DFT results

LaAuSb [P63/mmc] (r2SCAN structure) was studied in HSE06 (remark: without dispersion, so weakly bound layers or chains may lie too far apart; its Fermi surface is small, so slight doping could change this greatly; this method found a gap on its coarse mesh, which may be false), where its G/A (ballistic) across (0001) equals 0.0115 ×10¹⁵ S/m², its G/A (ballistic) across (10-10) equals 0.0169 ×10¹⁵ S/m², its G/A (ballistic) across (11-20) equals 0.0169 ×10¹⁵ S/m² and its G/A (ballistic) across (10-11) equals 0.0168 ×10¹⁵ S/m².
Ru2Lu3Ge3 [Cmcm] (r2SCAN structure, axes a < b < c) was studied in r2SCAN, where its G/A (ballistic) across (111) equals 0.286 ×10¹⁵ S/m².
LaNiSi2 [Cmcm] (r2SCAN structure, axes c < a < b) was studied in PBEsol, where its G/A (ballistic) across (001) equals 0.590 ×10¹⁵ S/m², its G/A (ballistic) across (100) equals 0.526 ×10¹⁵ S/m², its G/A (ballistic) across (010) equals 0.363 ×10¹⁵ S/m², its G/A (ballistic) across (110) equals 0.521 ×10¹⁵ S/m², its G/A (ballistic) across (101) equals 0.550 ×10¹⁵ S/m² and its G/A (ballistic) across (011) equals 0.581 ×10¹⁵ S/m².
Ni3SrGe2 [P6_3/mmc] was studied in r2SCAN + spin-orbit coupling (remark: not checked against measurements), where its G/A (ballistic) across (0001) equals 0.133 ×10¹⁵ S/m², its G/A (ballistic) across (10-10) equals 0.716 ×10¹⁵ S/m², its G/A (ballistic) across (11-20) equals 0.695 ×10¹⁵ S/m², its G/A (ballistic) across (10-11) equals 0.696 ×10¹⁵ S/m² and its mean ballistic G/A, averaged over all planes equals 0.565 ×10¹⁵ S/m².